amorphous SiO2 with 4.1 OH per nm², reaction O-H* + O-AlBr2* → (O)2AlBr* + HBr (later ligand exchange; following O-H* + AlBr3 → O-AlBr2* + HBr; the grafted Al is bonded to one O and one OH of the surface), 1.45 nm² cell / r2SCAN+rVV10 (remark: one patch of a glass that a learned potential made) / H-Br distance at the transition state (a bond that the reaction forms): 1.44 Å / O-H distance at the transition state (a bond that the reaction breaks): 2.36 Å / Al-Br distance at the transition state (a bond that the reaction breaks): 2.51 Å / lower bound on the transition state's imaginary frequency: 346 cm-1
gaseous MnH, name: manganese monohydride / G0W0@ωB97X-D3(BJ)//ωB97X-D3(BJ) (remark: not checked against measurements; a ground state's spin is unsure) / binding energy of occupied level 1 (counted from the highest, with levels of like energy grouped): 7.1 eV / binding energy of occupied level 2 (counted from the highest, with levels of like energy grouped): 10.0 eV / binding energy of occupied level 3 (counted from the highest, with levels of like energy grouped): 10.7 eV / binding energy of occupied level 4 (counted from the highest, with levels of like energy grouped): 13.6 eV / binding energy of occupied level 5 (counted from the highest, with levels of like energy grouped): 13.8 eV / binding energy of occupied level 6 (counted from the highest, with levels of like energy grouped): 14.0 eV
Pd$_{2}$Si [P-62m], vacancy-assisted antimony migration, Pd-site species + V_Pd pair, chemical-potential range cut off by elemental precipitation or spontaneous vacancies, stability against other compounds not imposed / r²SCAN (remark: this method missed its lab check; the whole cell distorts, so it may depend on the cell's size; an upper bound; diffusion in real samples may be far faster) / activation energy of diffusion with equilibrium vacancies (Pd-rich): 2.43 eV / activation energy of diffusion with equilibrium vacancies (Si-rich): 1.39 eV
vapor-phase conversion of MoI$_{4}$ and SiH$_{2}$Cl$_{2}$ into MoHI$_{3}$ and SiHCl$_{2}$I by exchange of ligands / ωB97X-D3(BJ) / reaction entropy at 298 K and 1 bar: 29.8 J/(mol K) / zero-point contribution to the reaction enthalpy: -3.7 kJ/mol
cobalt on the Ni sublattice at the Σ3 (111)[1-10] symmetric tilt grain boundary in NiAl with the CsCl structure, solute coverage 3.52 atoms/nm² / r²SCAN / shortest Co-Al distance: 2.48 Å / shortest Co-Ni distance: 2.75 Å / Bader charge of the Co solute: -1.67 e / expansion normal to the boundary, relative to the clean one: 0.00 Å
amorphous In-Zn oxide (In:Zn = 5:1), O atom (of a hydroxyl; neighbours In at 2.10 Å (which has 5 O), In at 2.23 Å (5 O), In at 2.36 Å (6 O); H at 1.018 Å; 1.02 Å from the defect) at an O vacancy holding two H (charge +2; as one H on metal and a hydroxyl; the missing O was bonded to 2 In and 1 Zn; nearest metals Zn at 1.9 Å, In at 2.3 Å, In at 2.5 Å, Zn at 2.7 Å and In at 3.4 Å) / r²SCAN (remark: such values missed their lab check; a learned potential made the glass; the sign means little, as η is near 1) / quadrupole coupling C_Q of ¹⁷O: -3.52 MHz / field-gradient asymmetry η: 0.95
interstitial C near the interface between nitrided SiO$_{2}$ and the polar faces of 4H-SiC, 0.6 Å into the amorphous SiO2 from interface 2, the C face, (000-1), of 4H-SiC against nitrided SiO2, bonded to 2 C at charge +2, bonded to 1 C + 3 Si at charge -2 / TASK (remark: one site in one model; includes a wider rearrangement of the stack; its rebonding leaves an atom further out short of a bond; the defect moves or rebonds away from this site; not converged with the cell's size; the same calculation in HSE06 missed its lab check) / transition level above valence band of 4H-SiC (+1/0): 0.98 eV
interstitial O$_{2}$ molecule in 2:1:3 amorphous In-Ga-Zn oxide (ratio In:Ga:Zn), at the edge of a void, where it stays an S = 1 O$_{2}$ molecule at net charge 0, one O with no metal neighbor and the other attached to Zn at 2.39 Å / HSE06 (remark: a learned potential made the glass; not checked against measurements, and a related check on crystals missed; one site in one model; includes a lasting rearrangement of the glass) / transition level below conduction band (0/-2): 0.75 eV / transition level below conduction band (0/-1): 0.79 eV / transition level below conduction band (-1/-2): 0.72 eV
individual antimony adatom on the surface of monolayer 1T-SnS$_{2}$ / r2SCAN+rVV10 / distance to the nearest S atom (at the easiest hop's saddle): 2.38 Å / height above the clean surface's outermost atom (at the easiest hop's saddle): 2.13 Å / Bader charge (at the easiest hop's saddle): 0.48 e / magnitude of its Hirshfeld spin moment (at the easiest hop's saddle): 1.12 μB
dissociation of adsorbed Ru(chd) into adsorbed Ru(cyclo[CH$_{2}$CHCHCHCHCH]) and adsorbed H on Ru(10-15), chd: 1,3-cyclohexadiene / harmonic transition-state theory on optB88-vdW//rev-vdW-DF2 (remark: the same calculation in rev-vdW-DF2 missed its lab check on barriers; an adsorbate's ring lies on the surface, and has nearly left its metal) / log10 of the backward rate constant in s⁻¹ (300 °C, per site at unit coverages): 6.1
m-ZrO$_{2}$, magnesium atom occupying a zirconium lattice site, μ$_{tot}$(q = -1) = 1 μB, μ$_{tot}$(q = -2) = 0 μB / DD-r2SCAN (remark: one charge is never the lowest (negative U); such values missed their lab check) / vertical emission energy if radiative (electron capture at charge -1): 3.04 eV
subsurface interstitial H under the stepped Ir(211) surface, the most weakly bound atom of an adsorbed layer of 15.1 H atoms/nm² (11 per cell), with the others left on the surface, most stable site 2.15 to 4.3 Å deep / rev-vdW-DF2 (remark: this method missed its lab check on pure metals) / energy relative to H on the surface: 1.48 eV